crystal, case, functional, remark, mean ICOHP of the intact back bonds to Ir before the modification (surface Ir bonded to 1 Br of the added atoms) [eV], mean ICOHP of the intact back bonds to Ir after the modification (surface Ir bonded to 1 Br of the added atoms) [eV]
"Ir(111) slab, initially bare, with Br surface coverage of 7.9 atoms per square nanometre", in-plane supercell area: 0.76 nm2, r2SCAN+rVV10, from a provisional projection, -1.53, -1.46